First-principles data

r²SCAN+rVV10 gives monoclinic AlBaBrCl₄ (C2/m) an E_above_hull of 93 meV/atom, an E_coh of 3.99 eV atom⁻¹ and a crystal density of 2.65 g/cm³.